Computed values

- Zr3SnS2Se6 (Pm): PET-MAD-S 1.6+D3(BJ) (machine-learned potential) G_Hill 21.10 GPa, isotropic Young's modulus in the Voigt–Reuss–Hill (VRH) scheme 52.51 GPa